Formula, Symmetry, Case, Method, Work function [eV]
C14 MoBe2, -, (11-22) surface plane, r²SCAN+rVV10, 4.52
Fe5Co, P4/mmm, (110) surface, r2SCAN, 4.92